DFT results

With PBEsol, we obtain for a Co<sub>3</sub>U<sub>2</sub>Si(10-10) slab (space group P6<sub>3</sub>/mmc, no. 194) (13.1-Å-thick slab) an average nearest-neighbor distance ⟨d<sub>NN</sub>⟩ of 2.456 Å, a film thickness t from the outermost nuclear positions of 11.63 Å and a shortest interatomic distance of 2.296 Å.

With PBEsol, we obtain for the (010) surface of SnSi3CGe3 (space group Amm2) (12.3 Å film) an average nearest-neighbor distance ⟨d<sub>NN</sub>⟩ of 2.227 Å, a film thickness t from the outermost nuclear positions of 12.85 Å and a shortest interatomic distance of 1.902 Å.

Calculations on the (110) surface of Hf2Nb3TiC6 (space group C2/m) (9.0 Å film) with r2SCAN yield an average nearest-neighbor distance ⟨d<sub>NN</sub>⟩ of 2.108 Å, a film thickness t from the outermost nuclear positions of 8.055 Å and a shortest interatomic distance of 1.965 Å.

With PBEsol, we obtain for a slab cut parallel to the (001) plane of Sn<sub>2</sub>Lu (approximately 8 Å thick, with Dy on the outermost Lu sites) an average nearest-neighbor distance ⟨d<sub>NN</sub>⟩ of 3.009 Å, a thickness between the outermost atoms of 6.673 Å and a distance from a substituted site to the nearest host atom in the film of 3.079 Å.

Calculations on a GaPdY<sub>2</sub>(110) slab (space group Fm-3m, no. 225) (5.0-Å-thick slab) with r2SCAN yield an average nearest-neighbor distance ⟨d<sub>NN</sub>⟩ of 2.819 Å, a film thickness t from the outermost nuclear positions of 2.683 Å and a shortest interatomic distance of 2.744 Å.

With HSE06, we obtain for the (010) facet of Ba$_2$ThAg$_2$Se$_5$ (space group C2/m, #12) (6.5 Å thin film) an average nearest-neighbor distance ⟨d<sub>NN</sub>⟩ of 2.733 Å, a film thickness t from the outermost nuclear positions of 5.328 Å and a shortest interatomic distance of 2.520 Å.

With r2SCAN, we obtain for a Pb<sub>2</sub>Pd(100) slab (space group I4/mcm, no. 140) (6.9-Å-thick slab) an average nearest-neighbor distance ⟨d<sub>NN</sub>⟩ of 2.772 Å, a film thickness t from the outermost nuclear positions of 5.308 Å and a shortest interatomic distance of 2.756 Å.

With r2SCAN, we obtain for a ScSb(11-20) slab (space group P6<sub>3</sub>/mmc, no. 194) (8.2-Å-thick slab) an average nearest-neighbor distance ⟨d<sub>NN</sub>⟩ of 2.849 Å, a film thickness t from the outermost nuclear positions of 6.621 Å and a shortest interatomic distance of 2.822 Å.

Calculations on a Cs<sub>4</sub>Cl<sub>3</sub>Br(100) slab (space group I4/mmm, no. 139) (10.5-Å-thick slab) with HSE06 yield an average nearest-neighbor distance ⟨d<sub>NN</sub>⟩ of 3.500 Å, a film thickness t from the outermost nuclear positions of 7.274 Å and a shortest interatomic distance of 3.470 Å.

With r2SCAN, we obtain for the (100) surface of HfTiNb2Ge2 (space group I4mm) (7.6 Å film) an average nearest-neighbor distance ⟨d<sub>NN</sub>⟩ of 2.680 Å, a film thickness t from the outermost nuclear positions of 6.071 Å and a shortest interatomic distance of 2.583 Å.

With PBEsol, we obtain for a slab cut parallel to the (001) plane of SnZr<sub>3</sub> (approximately 10 Å thick, with Ge on the outermost Sn sites) an average nearest-neighbor distance ⟨d<sub>NN</sub>⟩ of 2.928 Å, a thickness between the outermost atoms of 7.502 Å and a distance from a substituted site to the nearest host atom in the film of 2.891 Å.

With HSE06, we obtain for an Y<sub>2</sub>MgBaO<sub>5</sub>(100) slab (space group Immm, no. 71) (7.5-Å-thick slab) an average nearest-neighbor distance ⟨d<sub>NN</sub>⟩ of 2.179 Å, a film thickness t from the outermost nuclear positions of 6.169 Å and a shortest interatomic distance of 1.919 Å.

Calculations on the (101) surface of Sr4Zn (space group I4/m) (11.2 Å film) with r2SCAN yield an average nearest-neighbor distance ⟨d<sub>NN</sub>⟩ of 3.236 Å, a film thickness t from the outermost nuclear positions of 10.72 Å and a shortest interatomic distance of 3.185 Å.

With PBEsol, we obtain for a slab cut parallel to the (010) plane of BiScS<sub>2</sub> (~7 Å slab cut parallel to {11-20} of the hexagonal parent structure, with Y occupying the outermost Sc sites) an average nearest-neighbor distance ⟨d<sub>NN</sub>⟩ of 2.592 Å, a thickness between the outermost atoms of 5.749 Å and a distance from a substituted site to the nearest host atom in the film of 2.557 Å.

With r2SCAN, we obtain for an AgAuCa<sub>4</sub>N<sub>2</sub>(010) slab (space group Amm2, no. 38) (5.3-Å-thick slab) an average nearest-neighbor distance ⟨d<sub>NN</sub>⟩ of 2.423 Å, a film thickness t from the outermost nuclear positions of 3.847 Å and a shortest interatomic distance of 2.202 Å.

With HSE06, we obtain for the (11-20) surface of ZnAl4As4Se (space group R3m) (4.0 Å film) an average nearest-neighbor distance ⟨d<sub>NN</sub>⟩ of 2.378 Å, a film thickness t from the outermost nuclear positions of 2.492 Å and a shortest interatomic distance of 2.365 Å.

With PBEsol, we obtain for a Ni<sub>2</sub>Fe<sub>3</sub>Mn(001) slab (space group C2/m, no. 12) (15.6-Å-thick slab) (remark: doubtful) an average nearest-neighbor distance ⟨d<sub>NN</sub>⟩ of 2.441 Å, a film thickness t from the outermost nuclear positions of 14.18 Å and a shortest interatomic distance of 2.424 Å.

With r2SCAN, we obtain for the (110) surface of CaLaNiCu (space group Amm2) (7.1 Å film) an average nearest-neighbor distance ⟨d<sub>NN</sub>⟩ of 2.656 Å, a film thickness t from the outermost nuclear positions of 5.861 Å and a shortest interatomic distance of 2.419 Å.

Calculations on a slab cut parallel to the (001) plane of Zn<sub>4</sub>Cu<sub>2</sub>Y<sub>3</sub> (roughly 8 angstroms thick, using the ordered phase's crystallographic axes, outermost yttrium atoms replaced by lutetium) with PBEsol yield an average nearest-neighbor distance ⟨d<sub>NN</sub>⟩ of 2.621 Å, a thickness between the outermost atoms of 5.534 Å and a distance from a substituted site to the nearest host atom in the film of 2.905 Å.

Calculations on a slab cut parallel to the (100) plane of FeScSi (roughly 10 angstroms thick, using the ordered phase's crystallographic axes, outermost iron atoms replaced by manganese) with PBEsol yield an average nearest-neighbor distance ⟨d<sub>NN</sub>⟩ of 2.450 Å, a thickness between the outermost atoms of 7.820 Å and a distance from a substituted site to the nearest host atom in the film of 2.365 Å.

With HSE06, we obtain for a CdTe(110) slab (space group Pnma, no. 62) (7.9-Å-thick slab) an average nearest-neighbor distance ⟨d<sub>NN</sub>⟩ of 2.778 Å, a film thickness t from the outermost nuclear positions of 7.291 Å and a shortest interatomic distance of 2.733 Å.

Calculations on a Pd<sub>3</sub>S<sub>2</sub>(10-11) slab (space group R32, no. 155) (13.1-Å-thick slab) with r2SCAN yield an average nearest-neighbor distance ⟨d<sub>NN</sub>⟩ of 2.401 Å, a film thickness t from the outermost nuclear positions of 10.95 Å and a shortest interatomic distance of 2.361 Å.

With PBEsol, we obtain for an Au<sub>4</sub>MnHf(101) slab (space group P4/mmm, no. 123) (9.6-Å-thick slab) an average nearest-neighbor distance ⟨d<sub>NN</sub>⟩ of 2.750 Å, a film thickness t from the outermost nuclear positions of 8.483 Å and a shortest interatomic distance of 2.699 Å.

With PBEsol, we obtain for an In<sub>5</sub>Se(010) slab (space group Cm, no. 8) (5.8-Å-thick slab) an average nearest-neighbor distance ⟨d<sub>NN</sub>⟩ of 2.869 Å, a film thickness t from the outermost nuclear positions of 4.070 Å and a shortest interatomic distance of 2.719 Å.

Calculations on a MgBaPF(101) slab (space group P4/nmm, no. 129) (7.8-Å-thick slab) with HSE06 yield an average nearest-neighbor distance ⟨d<sub>NN</sub>⟩ of 2.559 Å, a film thickness t from the outermost nuclear positions of 6.870 Å and a shortest interatomic distance of 2.464 Å.

With r2SCAN, we obtain for a Ga<sub>6</sub>ZnCa<sub>2</sub>(110) slab (space group C2/m, no. 12) (10.1-Å-thick slab) an average nearest-neighbor distance ⟨d<sub>NN</sub>⟩ of 2.668 Å and a shortest interatomic distance of 2.522 Å.

Calculations on the (100) surface of Ag2In2Sn (space group P4/mbm) (4.1 Å film) with PBEsol yield an average nearest-neighbor distance ⟨d<sub>NN</sub>⟩ of 2.968 Å, a film thickness t from the outermost nuclear positions of 2.390 Å and a shortest interatomic distance of 2.897 Å.

Calculations on a BaI<sub>4</sub>(100) slab (space group P-1, no. 2) (11.5-Å-thick slab) with r2SCAN yield an average nearest-neighbor distance ⟨d<sub>NN</sub>⟩ of 3.118 Å, a film thickness t from the outermost nuclear positions of 10.63 Å and a shortest interatomic distance of 2.921 Å.

With PBEsol, we obtain for a slab cut parallel to the (110) plane of MoWGe<sub>4</sub> (approximately 9 Å thick, with Ta on the outermost Mo sites) an average nearest-neighbor distance ⟨d<sub>NN</sub>⟩ of 2.613 Å, a thickness between the outermost atoms of 7.220 Å and a distance from a substituted site to the nearest host atom in the film of 2.651 Å.

With HSE06, we obtain for an In<sub>2</sub>SrI<sub>4</sub>(110) slab (space group C2/m, no. 12) (13.3-Å-thick slab) an average nearest-neighbor distance ⟨d<sub>NN</sub>⟩ of 3.194 Å, a film thickness t from the outermost nuclear positions of 11.92 Å and a shortest interatomic distance of 3.153 Å.

With r2SCAN+D3(BJ), we obtain for a nanosheet of Bi<sub>2</sub>ZnF<sub>12</sub> (space group P-1, no. 2) (1L) an average nearest-neighbor distance ⟨d<sub>NN</sub>⟩ of 1.988 Å, a thickness between the outermost atoms of 7.661 Å, a unit-cell edge length a of 5.016 Å and a unit-cell edge length b of 5.486 Å.

With r2SCAN, we obtain for a PdHf<sub>2</sub>P<sub>2</sub>(11-20) slab (space group P6<sub>3</sub>/mmc, no. 194) (7.8-Å-thick slab) an average nearest-neighbor distance ⟨d<sub>NN</sub>⟩ of 2.466 Å, a film thickness t from the outermost nuclear positions of 7.255 Å and a shortest interatomic distance of 2.273 Å.